Simulation summary

formula  symmetry  system  theory  remark  result  measured
ScCo4Sn2Ge4  I-42m  (001) surface, 12.4 Å film  PBEsol  -  density of states within about 0.2 eV of the Fermi energy 0.611 states/eV per atom  -
(101) La2Rh2Pd surface  P4/mbm  12.0 Å thick film  PBEsol  doubtful: the cells may differ in a second way, such as a distortion that only some of them made, so their differences needn't come from the stated change  E_surf 1.1 J m⁻²  -
WMoS3Se  C2/m  sheet, 2 layers  LDA  -  ionization potential 5.9 eV  -
V3WRu2  -  (010) film, about 13 Å thick ({110} on the underlying cubic axes), with Fe for the outermost Ru  r2SCAN  doubtful: the cells may be in different spin or electronic states, so their differences needn't come from the stated change  density of states within about 0.2 eV of the Fermi energy 0.754 states/eV per atom  -
NaLi2Nb3Rh3In3  Imm2  -  r²SCAN+SOC  doubtful  average electron effective mass 0.27 m0  -
CaMnNiP2  I-4m2  -  AM05  -  density of states within about 0.4 eV of the Fermi energy 0.661 states/eV per atom  -
(110) Ru2PtNiAl4 surface  P4mm  4.3 Å thick film  PBEsol  -  E_surf 2.2 J m⁻²  -
(010) GaAl2P2Sb surface  Cm  6.0 Å thick film  r²SCAN+SOC  -  ionization potential 5.5 eV  -
Rb2Li2ZnCdSe4  C222  -  r2SCAN  -  v_t (polycrystal) 1.890 km/s; Debye temperature from elastic constants 211.6 K  -
Co2Cu2Al  R-3m  (10-11) surface, 4.4 Å film  HSE06  doubtful  work function φ 4.1 eV  -
(100) alpha-V2O5 surface  Pmmn  3.5 Å thick film  r2SCAN  -  EA 5.2 eV  V2O5 (Pmmn): electron affinity = 6.46 eV
IrPd3Ni4Si8  Cm  -  r2SCAN  -  density of states within about 0.4 eV of the Fermi energy 0.280 states/eV per atom  -